When a sheet of Sb2AsPSe8 is calculated with GGA-PBEsol (remark: doubtful: the gap is so narrow that the bands may be inverted), the directionally averaged hole effective mass (harmonic mean) is 0.461 mₑ.

When rhombohedral Zn3MgCa2O6 in R3 (-3% biaxial strain in the (0001) plane, other dimensions held) is calculated with GGA-PBE, the directionally averaged hole effective mass (harmonic mean) is 2.108 mₑ, the strain energy is 18.27 meV atom⁻¹ and the mean in-plane stress (negative in compression) is -7.164 GPa.

We ran GGA-PBEsol on cubic PbRbI3 and found that its directionally averaged hole effective mass (harmonic mean) is 0.133 mₑ.

When rhombohedral Cd5S3Se2 in R3m is calculated with GGA-PBEsol, the directionally averaged hole effective mass (harmonic mean) is 0.246 mₑ.

We ran r²SCAN on monoclinic In8TeSSe6 in Cm (-1.6% biaxial strain in the (100) plane) and found that its directionally averaged hole effective mass (harmonic mean) is 0.285 mₑ.

When monoclinic ZnPdP4 in Pc (-3% uniaxial strain along [001], other dimensions held) is calculated with GGA-PBE, the directionally averaged hole effective mass (harmonic mean) is 0.551 mₑ.

We ran GGA-PBE on rhombohedral ZnCdLi2F6 in R3 (-1.5% biaxial strain in the (11-20) plane) (remark: doubtful) and found that its directionally averaged hole effective mass (harmonic mean) is 4.198 mₑ.

When tetragonal AlInSb2 in P-4m2 is calculated with mBJ, the directionally averaged hole effective mass (harmonic mean) is 0.162 mₑ.

We ran GGA-PBEsol on monoclinic HfO2 (+2% biaxial strain in the (001) plane) and found that its directionally averaged hole effective mass (harmonic mean) is 2.268 mₑ.

When tetragonal ZnMgO2 in P-4m2 (-2.4% biaxial strain in the (110) plane) is calculated with GGA-PBE, the directionally averaged hole effective mass (harmonic mean) is 0.791 mₑ, the strain energy is 5.301 meV atom⁻¹ and the mean in-plane stress (negative in compression) is -2.883 GPa.

We ran PBEsol+D3(BJ) on rhombohedral Zn4MgO5 in R3m (+1% biaxial strain in the (0001) plane) and found that its directionally averaged hole effective mass (harmonic mean) is 0.527 mₑ.

When orthorhombic GeSi2O6 in C222 (at 6 GPa) is calculated with LDA (remark: doubtful), the directionally averaged hole effective mass (harmonic mean) is 2.285 mₑ.

We ran GGA-PBEsol on monoclinic TiSi2O6 in C2 (+2% biaxial strain in the (100) plane, other dimensions held) and found that its directionally averaged hole effective mass (harmonic mean) is 2.543 mₑ.

We ran GGA-PBE on tetragonal Hf2SrBaO6 in P4/mmm (+0.8% biaxial strain in the (001) plane) (remark: doubtful) and found that its directionally averaged hole effective mass (harmonic mean) is 1.272 mₑ.

When rhombohedral AuAsSSe in R3m (at 3 GPa) is calculated with vdW-DF-cx (remark: doubtful: the gap is so narrow that the bands may be inverted), the directionally averaged hole effective mass (harmonic mean) is 0.522 mₑ.

We ran LDA on In4Si3O12 in I-43d (remark: doubtful) and found that its directionally averaged hole effective mass (harmonic mean) is 5.651 mₑ.

When trigonal SnSiC2 in P3m1 is calculated with GGA-PBEsol, the directionally averaged hole effective mass (harmonic mean) is 0.466 mₑ, the VRH shear modulus G is 116.2 GPa, the VRH-averaged elastic modulus E is 283.7 GPa, the second-order elastic constant C11 is 333.9 GPa and the second-order elastic constant C12 is 95.12 GPa.

When Ba2ZrTiO6 in P4/mmm is calculated with r²SCAN (remark: doubtful), the directionally averaged hole effective mass (harmonic mean) is 1.300 mₑ.

When orthorhombic Pb3F5I in Cmc2_1 is calculated with GGA-PBEsol, the directionally averaged hole effective mass (harmonic mean) is 1.548 mₑ.

When Hf4Pt3NiGe4 in R3m is calculated with GGA-PBEsol, the directionally averaged hole effective mass (harmonic mean) is 0.414 mₑ.

When trigonal MgGe2ZrO5 in P3m1 is calculated with r2SCAN+rVV10 (remark: doubtful), the directionally averaged hole effective mass (harmonic mean) is 4.146 mₑ.

We ran GGA-PBE on tetragonal TiZrPb2O6 in P4/mmm (remark: doubtful) and found that its directionally averaged hole effective mass (harmonic mean) is 0.470 mₑ.

We ran optB88-vdW on Ba3Zr2O7 in I4/mmm (+3% shear strain between [110] and [001]) and found that its directionally averaged hole effective mass (harmonic mean) is 1.369 mₑ, its strain energy is 2.467 meV atom⁻¹ and its shear stress is 1.708 GPa.

We ran r²SCAN on rock-salt LiCl in Fm-3m (at 4.5 GPa) and found that its directionally averaged hole effective mass (harmonic mean) is 1.210 mₑ.